Computed values

Compound; Symmetry; Method; Mean electron mass [electron masses]
MgZnSnO4; Imma; r²SCAN; 0.29
AuV₂S₄; Imm2; r²SCAN; 5.10
K₂Cd(CO₃)₂; R3̄m; r²SCAN; 0.60
LiHSeO₃; P2₁2₁2₁; r²SCAN; 2.20
Ba₂BiSbO₆; C2/m; r²SCAN; 0.36
CsCdAuS2; Cmme; r²SCAN+rVV10; 0.41
Pb5Cu2(CO3)(SO4)3(OH)6; Pmn21; r²SCAN+rVV10; 19.00
Cs₃KAg₂As₂; Pm; r²SCAN+rVV10; 0.45
C₃H₁₆F₇N; P6₃; r²SCAN+rVV10; 0.80
Ba₃Cr₂PuO₉; P3̄m1; r²SCAN+U; 18.00
NaBiCd2O4; I-4m2; r²SCAN; 0.26
Bi₂NiTiO₆; P2₁/c; r²SCAN+U; 1.00
Rb₂DyBiSe₄; P2/m; r²SCAN+rVV10; 0.37
HgZrTeO₆; P3̄1c; r²SCAN; 0.37
Ba₂FeNbO₆; P3̄m1; r²SCAN+U; 2.50
Li₂NpSnBr₈; P1̄; r²SCAN+rVV10; 22.00
BaSrCuO₃; Imm2; r²SCAN; 1.60
NaPO₂F₂; P1̄; r²SCAN; 0.60
TlAgPb₂Cl₆; R3; r²SCAN+rVV10; 1.40
Zn₂GeSe₄; I4̄; r²SCAN; 0.19
PbAsF₅; P1; r²SCAN; 1.60
C10H8Br2N2Zn; P-1; r²SCAN+rVV10; 5.10
C22H28Br2N4O2PtS2; P-1; r²SCAN+rVV10; 4.30
Sr3CaTe4; Cmmm; r²SCAN+rVV10; 0.37
CsKC₂; Pnma; r²SCAN; 1.40
FrBiSe₂; R3̄m; r²SCAN+rVV10; 0.21
Ac₃PtO₆; P2/m; r²SCAN; 6.40
CsLiMgS₂; C2/m; r²SCAN+rVV10; 0.42
Ac₂AsH₂I; P3̄m1; r²SCAN; 0.48
Sr₅V₂N₆; C2/c; r²SCAN; 1.70
MgCm₂VO₆; C2/m; r²SCAN+U; 3.30
Rb₃In₃SnO₈; R3̄m; r²SCAN; 0.34